Calculated properties

PET-MAD-S 1.6 (machine-learned potential) predicts that In2Al2PAs3 [P3m1] (remark: without LO-TO splitting) has an ω_max(Γ) of 425 cm^-1.